Computed values

According to r2SCAN on r2SCAN+rVV10 geometries, intact adsorbed HNMe2 on AlN(0001) with a 3:4 ratio of adsorbed F to top-layer Al (coverage 1.00 per nm²) (remark: the slab has an unscreened polarization field; a bond of the surface opens) has a vacuum-level shift upon adsorption (vs. the adsorbate-free surface) of 0.34 eV. At the B2GP-PLYP-D3(BJ)//ωB97X-D3(BJ) level, the gas-phase dissociation MgCp(OSiMe3) → MgCp + OSiMe3 (remark: not checked against measurements) shows a bond dissociation energy D_0 of 5.08 eV. According to harmonic transition-state theory on optB88-vdW//rev-vdW-DF2, the surface reaction CH3CH(ads) + O(ads) → CH3C(ads) + OH(ads) on Ir(100) (remark: the same calculation in rev-vdW-DF2 missed its lab check on barriers; a lower minimum lies just before the saddle) has a log10 of the forward rate coefficient in s⁻¹ per surface site at 200 °C, for unit coverages of the reactants of 9.4, a log10 of the forward rate coefficient in s⁻¹ per surface site at 300 °C, for unit coverages of the reactants of 10.0 and a log10 of the forward rate coefficient in s⁻¹ per surface site at 400 °C, for unit coverages of the reactants of 10.4. At the level of a collision-limit estimate on CCSD(T)//PBE0-D3(BJ), the gas-phase reaction Cu(nacnac)(CNMe) → Cu(nacnac) + CNMe (CNMe: methyl isocyanide, nacnac: N,N'-dimethyl-2,4-pentanediiminato) (remark: not checked against measurements) shows a log10(k∞,max/s⁻¹) at 200 °C of 2.1. At the r2SCAN level, diffusion of interstitial Mn in rhombohedral LaAlO3 (space group R-3c) (path: the lowest for long-range travel, charge +2) (remark: rough, as the host's stress is far from linear; a rival form or path lies close; not checked against measurements) shows a migration volume ΔVm = ∂Em/∂P of 3.2 Å³. According to HSE06 on r2SCAN geometries, a recoiling B atom in B1 N1 (space group F-43m) (bonded to 4 N, 184-atom cell at 0 K, kicked along [-1 0.15 0.55], 46° from pointing at a bonded neighbour, on a line that passes 0.7 Å from the N atom 2.9 Å ahead, one trajectory after a recoil of 97.2 eV) (remark: not checked against measurements) has a maximum potential energy along the trajectory relative to the perfect crystal of 81.49 eV. According to r2SCAN, a metal with a share of the trapped electrons at interstitial H (charge -1; with two electrons trapped on metals) in amorphous InGaZnO4 (cooled at 3 K/ps) (remark: such values missed their lab check; a learned potential made the glass; some sites may ionize in a larger cell; most sites include a lasting rearrangement of the glass; most sites are probably less stable than at charge +1) has a largest magnitude of the ⁷¹Ga quadrupole coupling constant C_Q over 11 sites where the metal is Ga of 28.5 MHz and a 1σ dispersion of the absolute quadrupole coupling constant C_Q of gallium-71 over 11 sites occupied by gallium of 6.5 MHz. According to r2SCAN, Os at the Si position in Si3 Ti5 (space group P63/mcm) (remark: not checked against measurements) has a dissolution energy of Os with elemental bulk Os and Si as reference states of 1.81 eV.